DFT results

formula & symmetry & method & remark & alloy formation enthalpy from the C2/m parent compounds Ca2Nb2O7 and Ca2Ta2O7 [meV atom⁻¹] \\
\hline
monoclinic Ca2NbO7Ta & Cm, no. 8 & HSE & doubtful: it includes the strain energy of another functional's geometry & 0.020 \\